Simulation summary

At the DFT-PBE level, a (1 1 0) slab of B2 MgY (d_slab = 10.8 Å) shows an average nearest-neighbor distance ⟨dNN⟩ of 3.249 Å, a film thickness measured between the outermost atomic centers of 8.306 Å and a minimum interatomic distance of 3.218 Å.